Computed values

Within r²SCAN, an O atom (of a hydroxyl; neighbours Ga at 1.96 Å (which has 5 O), In at 2.40 Å (6 O), In at 2.53 Å (4 O), In at 2.57 Å (6 O); H at 1.026 Å; 1.03 Å from the defect) at interstitial H (charge -1; as a hydroxyl; nearest metals In at 2.3 Å, Ga at 2.5 Å, In at 2.5 Å, Ga at 2.8 Å and Zn at 3.0 Å) in amorphous InGaZnO4 generated with a cooling rate of 3 K/ps (remark: not checked against measurements; a learned potential made the glass; metals trap two of the electrons, and in HSE06 such forms are almost never as stable as charge +1; without the cell's charged background, about 0.2 eV higher per unit of positive charge; with the core hole its sign may differ) is found to have an initial-state O 1s core-level shift (CLS) from the mean O binding energy in the defect-free film of 0.49 eV and an initial-state contribution to the O 1s binding energy shift, referenced to the same atom with no defect present of 0.44 eV.